First-principles data

We ran PBEsol on HSE06 geometries on an oxygen vacancy (VO) in hexagonal lanthanum(III) oxide in P-3m1 (charge -2, spin 1, on the O site with 4 La at a mean 2.39 Å, about C3v symmetry) and found that its summed spin population Σρ(La) is 1.24 electrons and its summed spin population Σρ(O) is 0.76 electrons.